{"compound": "hcp cobalt", "system": "spins 90° spiral", "method": "PBEsol", "remark": "doubtful", "density of states within about 0.4 eV of the Fermi level [states/eV per atom]": 1.683, "energy relative to the parallel start [meV per Co atom]": 121.4}
{"compound": "Ga5AlN3As3", "space_group": "Cm", "method": "r2SCAN", "density of states within about 0.4 eV of the Fermi level [states/eV per atom]": 0.041}
{"compound": "Cu2C3S3", "space_group": "#2", "system": "at 12 GPa", "method": "HSE06", "density of states within about 0.4 eV of the Fermi level [states/eV per atom]": 0.184}
{"compound": "intermetallic Fe3CoPtNi7", "space_group": "#25", "method": "HSE06", "density of states within about 0.4 eV of the Fermi level [states/eV per atom]": 0.185, "spin polarisation near the Fermi level [%]": 0.29, "largest spin moment on one atom [μB]": 3.530}
{"compound": "Sn3Hg3Se2Te4", "space_group": "C2/m", "system": "C2/m order with 33% unlike pairs", "method": "PBEsol", "density of states within about 0.4 eV of the Fermi level [states/eV per atom]": 0.399, "energy relative to the Cm order [meV/atom]": 1.796}
{"compound": "ordered ZrS1.5Se0.25Te0.25", "space_group": "#156", "method": "r²SCAN+rVV10", "density of states within about 0.4 eV of the Fermi level [states/eV per atom]": 0.231}
{"compound": "ordered Hf0.5Zr0.5Ta3Ge2", "space_group": "#38", "method": "optB86b-vdW", "density of states within about 0.4 eV of the Fermi level [states/eV per atom]": 0.417}
{"compound": "Pt2PbSn", "space_group": "Fdd2", "method": "HSE06", "density of states within about 0.4 eV of the Fermi level [states/eV per atom]": 0.348}
{"compound": "ordered MoPtSe2.5Te1.5", "space_group": "#156", "method": "LDA", "density of states within about 0.4 eV of the Fermi level [states/eV per atom]": 0.603}
{"compound": "HfW4Se5Te5", "space_group": "#156", "method": "vdW-DF-cx", "density of states within about 0.4 eV of the Fermi level [states/eV per atom]": 0.528}
{"compound": "chromium titanium aluminum carbide", "space_group": "#194", "system": "at 20 GPa", "method": "LDA", "density of states within about 0.4 eV of the Fermi level [states/eV per atom]": 0.649, "largest spin moment on one atom [μB]": 0.000}
{"compound": "θ-Al2Cu", "space_group": "I4/mcm", "method": "r2SCAN", "density of states within about 0.4 eV of the Fermi level [states/eV per atom]": 0.318}